| compound | space group | system | method | remark | result |
|---|---|---|---|---|---|
| HCrO2 | Pm | -1.2% uniaxial strain along [001] | DFT (PBEsol) | - | net magnetization 0.00 μB/atom |
| wurtzite zinc monosulfide | P6$_{3}$mc | uniaxially strained by +1.6% along [11-20] | DFT (PBEsol) | - | mean ε$_{trans}$ -0.480 % |
| RuPd2Ni3Si3 | Amm2 | - | DFT (PBEsol) | - | volume per atom 12.2 Å^3/atom |
| In₂MoO₆Ti | P4/mmm, tetragonal | - | DFT (PBEsol) | doubtful | density of states within about 0.2 eV of the Fermi energy 0.461 states/eV per atom |
| Si$_{2}$GeSn | Pmm2 | - | DFT (PBEsol) | - | volume per atom 23.9 Å^3/atom |
| NiAg$_{2}$Al$_{5}$ | Pmm2 | (001) in-plane biaxial strain of +2.4% | DFT (PBEsol) | - | maximum first-shell bond length around silver 3.060 Å; lattice strain Δd/d$_{0}$ of the (001) planes -2.084 % |
| ordered PbZnSe₀.₅S₀.₅Te | P3m1, #156 | - | DFT (PBEsol) | - | density ρ 5.927 g/cm3; average nearest-neighbour interatomic distance 2.570 Å; unit-cell parameter a 4.314 Å; cell parameter along the c axis 15.85 Å; ⟨d⟩ from the Pb site to its 4 NNs 2.951 Å |
| Ba$_{3}$Pb$_{2}$ | P4$_{3}$2$_{1}$2 | - | DFT (PBEsol) | - | theoretical minimum direct energy gap 0.578 eV |
| K$_{3}$BaSe$_{2}$Br | P4/mmm | - | PET-OMat-S (machine-learned potential) | - | volume per atom 41.5 Å^3/atom |
| AlB$_{2}$As$_{2}$P | P3m1 | - | DFT (PBEsol) | - | density of states within about 0.4 eV of the Fermi energy 0.122 states/eV per atom |
| Cd$_{2}$GeSiO$_{6}$ | R3 | uniaxially strained by +0.8% along [0001] | DFT (PBEsol) | - | volume per atom 10.9 Å^3/atom |
| scandium orthoaluminate (ScAlO$_{3}$) | R3c | - | r2SCAN meta-GGA | - | hole effective mass (harmonic mean over directions) 1.129 m₀ |
| ZrTaNb$_{4}$N$_{6}$ | P3m1 | - | DFT (PBE) | - | volume per atom 11.0 Å^3/atom |
| K$_{2}$SnI$_{6}$ | P4/mnc | - | DFT (PBE) | - | formation energy -0.97 eV atom⁻¹ |
| FePtPdNi | Pmmm | (001) in-plane biaxial strain of -1.2% | LDA (VWN) | - | net magnetization 1.14 μB/atom |
| CdSbTe3 | C2/m | - | PBE+D3(BJ) | - | density ρ 6.244 g/cm3; average nearest-neighbour interatomic distance 2.802 Å; unit-cell parameter a 7.170 Å; unit-cell edge length b 12.46 Å; cell parameter along the c axis 7.712 Å; cell angle beta (conventional cell) 107.8 degrees |